Computed values

Crystal	Symmetry	Functional	Percent a-axis strain at 1% volumetric strain	Percent change in lattice parameter b per 1% change in volume	Percentage change in lattice constant c for a volume change of 1%
monoclinic YSO	P21/c	r²SCAN	0.39	0.25	0.33
orthorhombic CdBeSe2	Pna21	r²SCAN	0.38	0.31	0.31